First-principles data

Formula	System	Functional	Remark	Result
the gas-phase dissociative electron attachment e⁻ + AlMe(iBu) → AlMe + iBu⁻	-	ωB97M-V//ωB97X-D3(BJ)	not checked against measurements	thermochemical threshold at 0 K 1.52 eV
water-solvated [Co(NO3)2(H2O)3] complex	distorted pentagonal bipyramidal, quartet, ligand bound by 4 O; ligand, in any protonation state: nitrate	ωB97M-V/SMD//B3LYP-D4 with no outer waters	-	HOMO energy -10.333 eV; LUMO level (possibly a diffuse orbital) 0.577 eV; continuum solvation free energy ΔG_solv -171.1 kJ/mol; dipole moment μ 14.01 D
a-SiO2 (4.1 OH/nm²) after the reaction O-H* + Mo(NtBu)2(NMe2)2 → O-Mo(NtBu)2(NMe2)* + HNMe2	reaction Mo(NtBu)2(NMe2)* + H2 → MoH(NtBu)2* + HNMe2, 1.45 nm² cell, gas at 10 Pa	transition-state theory on rev-vdW-DF2//r2SCAN+rVV10	not checked against measurements; one patch of a glass that a learned potential made; the slab has a lower form	log10 of net reaction events per site per second at 150 °C, disregarding competing reactions -12.1; log10 of net reaction events per site per second at 250 °C, disregarding competing reactions -9.3; log10 of net reaction events per site per second at 350 °C, disregarding competing reactions -7.4; log10 of net reaction events per site per second at 450 °C, disregarding competing reactions -6.0
gaseous SiCl3	name: silicon trichloride	CCSD(T)//ωB97X-D3(BJ)	not checked against measurements	IP_vert 9.12 eV; VEA 1.91 eV; vertical photodetachment energy of the anion 3.78 eV